With SevenNet-0+D3(BJ) (machine-learned potential), we obtain for orthorhombic KO6ScZr2 (Amm2, No. 38) a cell volume per atom of 14.3 Å³/atom.
Calculations on matlockite-type SrFBr (P4/nmm) with DFT-r2SCAN yield a cell volume per atom of 22.0 Å³/atom.
Calculations on TiNiGe2 (Pmn21) (-2.25% uniaxial strain along [100]) with DFT-PBE yield a cell volume per atom of 15.0 Å³/atom.
With DFT-PBEsol, we obtain for hexagonal Co6Ge3HfSi3 (P-6m2, No. 187) (+0.75% uniaxial strain along [11-20]) a cell volume per atom of 12.3 Å³/atom.